In3 Ni2 Sr3 (Cmcm) was studied in r²SCAN, where its density of states at the Fermi energy equals 0.52 per eV per atom.
Within r²SCAN, Ir1 Mg4 Rh5 (P4/mmm) is found to have a plasma energy ħω_p of 4.67 eV, an RMS Fermi velocity of 4.55 ×10⁵ m/s, a bulk resistivity × electron mean free path of 11.7 ×10⁻¹⁶ Ω m², a minimum plasma frequency of 1.45 eV, an ω_p,max of 5.63 eV and a resistivity scaling figure of merit ρλ for the best axis of 8.08 ×10⁻¹⁶ Ω m².
RbErGeBr6 (P312) was studied in HSE06 (remark: 4f levels left out), where its calculated energy gap equals 4.38 eV.
Au1 Ca6 Sr2 (Fm-3m) was studied in r²SCAN, where its Sr 4d contribution to N(E_F) in states per eV per Sr atom equals 0.92, its Ca 3d contribution to N(E_F) in states per eV per Ca atom equals 0.55 and its Au 5d contribution to N(E_F) in states per eV per Au atom equals 0.015.
Ba1 P2 (C2/m) was studied in r2SCAN+rVV10, where its conduction-band effective mass equals 0.62 m0.
Pt3BiSbSe2 (C2/m) was studied in r²SCAN, where its (ρλ)_max (worst transport axis) equals 48.0 ×10⁻¹⁶ Ω m².
Au1 Ga1 In1 Zr1 (Pmmm) was studied in r²SCAN, where its plasma energy ħω_p equals 4.78 eV, its RMS Fermi velocity equals 7.25 ×10⁵ m/s, its bulk resistivity × electron mean free path equals 16.6 ×10⁻¹⁶ Ω m², its minimum plasma frequency equals 3.87 eV, its ω_p,max equals 5.22 eV and its resistivity scaling figure of merit ρλ for the best axis equals 13.3 ×10⁻¹⁶ Ω m².
Within r²SCAN, Cr2 Hf1 S4 (C2/m) is found to have a minimum Cr–S interatomic distance of 2.40 Å and a minimum Hf–S interatomic distance of 2.53 Å.
Within r2SCAN+U, Rb2KMn2F7 (I4/mmm) is found to have an effective mass of holes in the a–b plane of 28 m0.
Within r²SCAN, Ag6Au2Zn (C2/m) is found to have a ρ of 11.9 g cm⁻³.
Sc4CoPd2Zn (R-3m) was studied in r²SCAN, where its C11 equals 162 GPa, its C12 equals 79.7 GPa, its C13 equals 73.7 GPa, its C33 equals 164 GPa, its C44 equals 41.5 GPa and its C14 equals -4.8 GPa.
Within r2SCAN+U, Fe1 Ir1 K1 O6 (C2) is found to have a minimum Ir–O interatomic distance of 1.80 Å, a minimum Fe–O interatomic distance of 1.83 Å and a minimum K–O interatomic distance of 2.72 Å.